{"compound": "wurtzite AlN", "space_group": "P63mc", "system": "C on N's site next to Y on Al's site, charge 0, spin 1/2, about C3v symmetry, nucleus: N with 4 Al at 1.88 to 1.90 Å, 2.88 Å from the atom with the most spin, mean of 3 alike", "method": "DD-PBE0 on HSE06 geometries", "a_iso(¹⁴N) [MHz]": 7.19, "axial part b of the ¹⁴N hyperfine interaction (A∥ = a_iso + 2b) [MHz]": 2.54, "¹⁴N quadrupole coupling constant e²qQ/h [MHz]": 0.16, "net spin within the atom's Voronoi cell [electrons]": 0.045}
{"compound": "BN", "space_group": "F-43m", "system": "Si on B's site next to a vacancy of N, charge +1, spin 1/2, about Cs symmetry, nucleus: N with 3 B at 1.55 to 1.58 Å and 1 Si at 1.81 Å, 2.97 Å from the atom with the most spin, mean of 2 alike", "method": "HSE06", "a_iso(¹⁴N) [MHz]": 9.89, "axial part b of the ¹⁴N hyperfine interaction (A∥ = a_iso + 2b) [MHz]": 1.40, "¹⁴N quadrupole coupling constant e²qQ/h [MHz]": -0.83, "asymmetry parameter η": 0.34, "net spin within the atom's Voronoi cell [electrons]": 0.024, "s-projected spin magnetization within the atom's PAW sphere [electrons]": 0.003}
{"compound": "wurtzite gallium mononitride", "space_group": "P63mc, hexagonal", "system": "Ca–In defect pair (CaGa–InGa), charge 0, spin 1/2, about C1 symmetry, nucleus: N with 4 Ga at 1.92 to 1.96 Å, 2.88 Å from the atom with the most spin", "method": "HSE06", "a_iso(¹⁴N) [MHz]": 4.04, "axial part b of the ¹⁴N hyperfine interaction (A∥ = a_iso + 2b) [MHz]": 3.38, "¹⁴N quadrupole coupling constant e²qQ/h [MHz]": 0.23, "asymmetry parameter η": 0.51, "net spin within the atom's Voronoi cell [electrons]": 0.059, "s-projected spin magnetization within the atom's PAW sphere [electrons]": 0.002}